AlOCl (Pmmn), -2% uniaxial strain parallel to [100] by PBE+D3(BJ) (remark: without LO-TO splitting) → highest zone-center phonon frequency 787 cm-1